With DFT-HSE06, we obtain for a neutral In-on-Zn antisite in hexagonal Ag₃Zn₃In (P6₃/m) (28 atoms/cell) a density of states within about 0.4 eV of the Fermi level of 0.202 states/eV per atom. With DFT-r2SCAN, we obtain for cubic Rh₂NiAl(110) (Fm-3m) (film thickness 6.2 Å) a theoretical band gap of 0.00 eV. Calculations on orthorhombic Nb₂B (Pnnm) with DFT-r2SCAN yield a density of states within about 0.4 eV of the Fermi level of 0.704 states/eV per atom. With rSCAN, we obtain for trigonal Y₃ZnAl₂(10-10) (P-3m1) (film thickness 4.4 Å) (remark: doubtful: it includes the strain energy of another functional's geometry) a surface energy of 1.22 J/m2. Calculations on tetragonal BaAgSeF (P4/nmm) with PET-MAD-S 1.6 (machine-learned potential) yield an energy of formation of -2.31 eV/atom. With r2SCAN+SOC, we obtain for P replacing B in trigonal SrPt₂B (P3₂12) (site fraction 1/9) a density of states within about 0.4 eV of the Fermi level of 0.325 states/eV per atom. With DFT-r2SCAN, we obtain for cubic TaNbMoMn(110) (F-43m) (film thickness 8.8 Å) a mean distance to the nearest neighbour of 2.611 Å, a distance between the film's outermost nuclei of 6.677 Å and a shortest distance between two atoms of 2.535 Å. Calculations on a neutral Cu vacancy defect in tetragonal AuCu₂InS₄ (I-42m) (32 atoms/cell) with DFT-r2SCAN (remark: doubtful: the average over energy may be far from the value at the Fermi level itself, and can even change the other way) yield a density of states within about 0.4 eV of the Fermi level of 0.610 states/eV per atom. With DFT-PBEsol, we obtain for monoclinic BaCuBiSe₃ (P2₁/m) (remark: without LO-TO splitting) a top optical phonon of 183 cm-1. Calculations on V substituting for In in Ni3In (P63/mmc) (25% V) with DFT-r2SCAN yield a spin polarisation near the Fermi level of -9.59 %, a net spin moment of the cell of 0.371 μB and a largest spin moment on one atom of 0.197 μB. With DFT-r2SCAN, we obtain for a neutral vanadium-on-Ti antisite (site 3 of 3) in trigonal Ti₃VC₂P₂ (P3m1) (32 atoms/cell) a density of states within about 0.4 eV of the Fermi level of 0.418 states/eV per atom. With HSE12, we obtain for orthorhombic Cu₂HgGeSe₂Te₂(110) (Fmm2) (film thickness 6.0 Å) a theoretical smallest direct gap of 1.595 eV. With DFT-PBEsol, we obtain for Pb replacing Si in Ti₃C₂Si MAX phase (site fraction 1/8) a density of states within about 0.4 eV of the Fermi level of 0.303 states/eV per atom. Calculations on the (010) surface of Ag2Cr2SiS6 (C2/m) (10.2 Å film) with PET-OMat-S (machine-learned potential) (remark: not the ground state) yield a surface energy of 0.55 J/m2. With AM05, we obtain for a neutral Cd vacancy defect (site 2 of 3) in monoclinic Cd₃Ga₂GeO₈ (Cm) (28 atoms/cell) a net spin moment of the cell of 2 μB and a largest spin moment on one atom of 0.543 μB. Calculations on a neutral Ni-on-La antisite in tetragonal La₂PdNi₃Ga₄ (P-4m2) (30 atoms/cell) with DFT-r2SCAN yield a density of states within about 0.4 eV of the Fermi level of 0.646 states/eV per atom. Calculations on a neutral Ga-on-La antisite in La2Au4Ga3Sb (P-4m2) (30-atom cell, from the pure elements) with DFT-r2SCAN yield a defect formation energy of 3.94 eV. Calculations on a neutral Ru vacancy (site 2 of 2) in Ru2CoNiAl4 (P4/mmm) (32-atom cell) with OFR2 (remark: doubtful: the average over energy may be far from the value at the Fermi level itself, and can even change the other way) yield a density of states within about 0.4 eV of the Fermi level of 0.326 states/eV per atom. Calculations on tetragonal LaAuCuGa₂(110) (P4/nmm) (film thickness 8.7 Å) with optB88-vdW yield a work function of 3.72 eV. With DFT-HSE06, we obtain for a neutral Hf vacancy defect (site 1 of 4) in a sheet of Hf₄TiSSe₉ (30 atoms/cell) (remark: doubtful: the moment doesn't fit the electron count, so bands are partly filled on this k-mesh) a theoretical widest gap near the Fermi level of 0.546 eV, a theoretical gap between filled and empty levels of 0.000 eV, a net spin moment of the cell of 1 μB and a largest spin moment on one atom of 0.470 μB. With DFT-r2SCAN, we obtain for the (100) surface of SrMg2O3 (Immm) (8.3 Å film) an ionization energy of 4.35 eV. With DFT-PBEsol, we obtain for As replacing Se (site 2 of 3) in trigonal Cd₃ZnSSe₃ (P3m1) (site fraction 1/12) (remark: doubtful: the moment doesn't fit the electron count, so bands are partly filled on this k-mesh) a net spin moment of the cell of 0.556 μB and a largest spin moment on one atom of 0.159 μB. With AM05, we obtain for tetragonal MnCo₂Ge (P4/mmm) a density of states within about 0.4 eV of the Fermi level of 0.518 states/eV per atom, a spin polarisation near the Fermi level of 40.98 % and a largest spin moment on one atom of 2.959 μB. As measured, MnCo2Ge (L21, Fm-3m) has an ordered moment of 3.6 μB (for Mn). With DFT-PBEsol, we obtain for Ca replacing Ba in monoclinic BaIrCu (C2/m) (site fraction 1/12) a substitution energy of -0.14 eV. Calculations on monoclinic Pd₂Au₂AgCu₂(001) (C2/m) (film thickness 17.7 Å) with DFT-PBEsol yield a theoretical band gap of 0.00 eV. With r2SCAN+rVV10, we obtain for tetragonal LiAgMoO₄ (I-4) a mean electron mass of 0.90 m_e. With optB86b-vdW, we obtain for tetragonal BaRhPdSb₂(100) (P4/nmm) (film thickness 9.4 Å) (remark: doubtful: it includes the strain energy of another functional's geometry) a surface energy of 0.92 J/m2. With DFT-PBEsol, we obtain for orthorhombic TiPtSi₂(100) (Pmn2₁) (film thickness 4.0 Å) (remark: doubtful: the reference from which the result counts may be unsound) a surface energy of 1.37 J/m2. Calculations on a neutral Se-on-Mo antisite (site 1 of 2) in a sheet of WMo₂Se₆ (27-atom cell, chemical potentials of the pure elements) with DFT-PBEsol yield a defect formation energy of 5.24 eV. Calculations on a 2D slab of hexagonal NiO₂ (P6₃mc) (4-layer stack) with HSE06+D3 yield a theoretical smallest direct gap of 2.895 eV. With DFT-PBEsol, we obtain for hexagonal Nb₂RuAl₃ (P6₃/mmc) (remark: doubtful: the average over energy may be far from the value at the Fermi level itself, and can even change the other way) a density of states within about 0.4 eV of the Fermi level of 0.657 states/eV per atom. With DFT-r2SCAN, we obtain for Au replacing Zn (site 3 of 5) in hexagonal Zn₁₅In (P-6m2) (site fraction 1/45) a substitution energy of -0.62 eV.